DFT results

interstitial H in amorphous InGaZnO4, charge -1, with H bonded to In at 1.85 Å, In at 1.90 Å, and 2.59 Å from the nearest O
functional: r²SCAN
remark: a learned potential made the glass; this method's wavenumbers just missed their lab check
highest harmonic wavenumber of H: 1517 cm-1
Bader charge of H: -0.42 e